{"compound": "tetragonal GeSi5", "space_group": "I-4m2", "system": "-2.4% [001] uniaxial strain, lateral dimensions fixed", "method": "DFT-HSE06", "calculated direct band gap [eV]": 0.902}